Simulation summary

Task: estimate the r²SCAN result for ZrNi5Al4 (P4/mmm).
Answer: d_NN(Ni–Al) 2.45 Å and d_NN(Zr–Ni) 2.80 Å